| Crystal | Symmetry | Method | Volume-normalized absorption cross section of a small nanosphere in water (400–700 nm) [μm²/μm³] | Volume-normalized absorption cross section of a small nanosphere in water (700–1350 nm) [μm²/μm³] |
|---|---|---|---|---|
| EuInPt4 | F-43m, cubic | r2SCAN | 13 | 5.2 |